DFT results

Cs4Mn3Cl10 (space group I4/mmm) by r²SCAN+U+rVV10 -> in-plane (ab) hole effective mass 6.7 m0, c-axis hole mass m_h,c 4.5 m0
ZnCrPuO6 (space group P-31c) by r²SCAN -> in-plane (ab) hole effective mass 2.7 m0, c-axis hole mass m_h,c 13 m0
RaSbO2I (space group Cmcm) by r²SCAN+rVV10 -> m*_h,a 1.9 m0, c-axis hole mass m_h,c 2.0 m0
ordered RbI0.5Br0.5 (space group R-3m) by r²SCAN+rVV10 -> in-plane (ab) hole effective mass 2.6 m0, c-axis hole mass m_h,c 19 m0
Ba2ScGaS5 (space group Cmc21) by r²SCAN+rVV10 -> b-axis hole mass m_h,b 1.3 m0, c-axis hole mass m_h,c 2.4 m0, m*_h,a 2.6 m0
Fr2CoF5 (space group Pmmm) by r²SCAN+U -> c-axis hole mass m_h,c 44 m0
C4H10N3O5P (space group P-1) by r²SCAN+rVV10 -> hole mass m_h at 9 degrees from [110] 13 m0
Ca3Si2As4 (space group C2/c) by r²SCAN -> m* of holes at 3° from the c-axis 0.20 m0, b-axis hole mass m_h,b 1.2 m0, hole eff. mass (3° from bc-plane normal) 1.2 m0
Sr2MnGaS5 (space group P1) by r²SCAN -> hole mass 15° off the ab-plane normal 11 m0, hole mass m_h at 19° off the b-axis 14 m0, hole eff. mass (15° from bc-plane normal) 23 m0
Ca3Al3SbSi2O14 (space group P321) by r²SCAN -> in-plane (ab) hole effective mass 10 m0, c-axis hole mass m_h,c 5.1 m0
Cs2VO4H (space group Cmc21) by r²SCAN -> m*_h,a 4.0 m0, c-axis hole mass m_h,c 14 m0, b-axis hole mass m_h,b 26 m0
C24H16Cl4Hg2N6 (space group P-1) by r²SCAN+rVV10 -> hole mass m_h at 15 degrees from [111] 2.3 m0, hole mass m_h at 20 degrees from [1−11] 8.8 m0, hole mass m_h at 23 degrees from [10−1] 18 m0